RuPdSi4 (R-3m), neutral Ru vacancy, 24-atom cell by DFT-PBEsol → density of states within about 0.4 eV of the Fermi level 0.353 states/eV per atom
Ti₂Mo₂CN₃ (Imm2), (100) surface, 4.3 Å film by DFT (LDA) → work function 4.28 eV
InGaSb2 (Pmn21) by DFT (LDA) → volume 30.7 Å³ per atom
NaLaS2 (I41/amd), (110) surface, 6.1 Å film by DFT-PBE → calculated band gap 1.82 eV
CaSnGeO₅ (C2/c) by DFT (LDA) → energy of formation -2.36 eV per atom
MnFe₃ (P6̄m2), neutral iron monovacancy (V_Fe) (next to 12 Fe), 36-atom cell, Mn-rich by PET-OMat-S (machine-learned potential) → defect formation energy 2.03 eV
CoCu (P6̄m2) by DFT-PBEsol (remark: doubtful: it includes the strain energy of another functional's geometry) → energy of formation 0.18 eV per atom
In₂AlP₂As (P3m1), (112̄0) surface, 8.3 Å film by PBEsol+D3 → ionization potential 5.27 eV